r2SCAN with HSE06 band edges gives Ga_i in CuPt-type In0.5Ga0.5P (remark: further charges may be stable) a number of unpaired spins in charge state +3 of 0.00, a number of unpaired spins in charge state +2 of 1 and a number of unpaired spins in charge state +1 of 0.00.
r2SCAN+rVV10 with HSE06 band edges gives Se on In's site in In2Se2S (C2/m) (site 4i at 0.12 0 0.44) (remark: The perfect crystal gains by a distortion that a defect or a carrier set off in another calculation, so it is probably unstable at 0 K, and these numbers are for the undistorted form) a number of unpaired spins in charge state +1 of 0.00, a number of unpaired spins in charge state 0 of 1 and a number of unpaired spins in charge state -1 of 0.00.